Calculated properties

alpha-cristobalite germania, (001) in-plane biaxial strain of +2%, no out-of-plane cell relaxation / DFT (PBEsol) / calculated band gap 3.00 eV [experimental value: unstrained GeO2 (rutile, P42/mnm): band gap 4.6 eV]
hexagonal lanthana (P-3m1), under biaxial strain of +0.75% in the (0001) plane / DFT (PBEsol) / static permittivity 27.3 [experimental value: unstrained La2O3 (hexagonal, P-3m1): static permittivity 30]